{"formula": "Ca2PtAu", "sg": "P4/mmm", "xc": "DFT (PBEsol)", "volume [Å³ per atom]": 22}
{"formula": "CoPtNi2", "sg": "I-4m2", "case": "(100) surface, 9.0 Å film", "xc": "HISS", "remark": "doubtful: the cells may be in different spin or electronic states, so their differences needn't come from the stated change", "magnetization M [μB/atom]": 1.1}
{"formula": "Li2PdSb", "sg": "F-43m, no. 216", "case": "neutral Li-on-Sb antisite (Li_Sb), 32-atom cell", "xc": "HSE06 hybrid DFT", "density of states N(E) averaged over approximately EF ± 0.4 eV [states/eV per atom]": 0.266}
{"formula": "GaInO4Zn", "sg": "R3m, no. 160", "case": "As substituting for In (As_In), 1 in 4", "xc": "r2SCAN+D4", "computed max. energy gap near EF [eV]": 1.539, "computed E_LUMO − E_HOMO [eV]": 1.539, "expt.": "undoped GaInO4Zn (phase not stated): band gap 3.4 eV"}
{"formula": "I6LaNa2Tl", "sg": "R3, no. 146", "xc": "HSE06 hybrid DFT", "computed max. energy gap near EF [eV]": 3.901, "computed E_LUMO − E_HOMO [eV]": 3.901}
{"formula": "Ge2Ru3Sc3Si", "sg": "P-62m, no. 189", "case": "neutral Sc-on-Ru antisite (Sc_Ru), 27-atom cell", "xc": "OFR2", "density of states N(E) averaged over approximately EF ± 0.4 eV [states/eV per atom]": 0.401}
{"formula": "Co3Fe2Ge", "sg": "P-3m1, no. 164", "xc": "HSE06 hybrid DFT", "density of states N(E) averaged over approximately EF ± 0.2 eV [states/eV per atom]": 0.112, "spin polarisation in the vicinity of the Fermi level [%]": 99.88, "maximum local spin moment [μB]": 3.304}
{"formula": "HfTa2MoC4", "sg": "C2/m", "case": "(010) surface, 4.7 Å film", "xc": "PET-OMAD-S (machine-learned potential)", "surface energy [J/m2]": 3.4}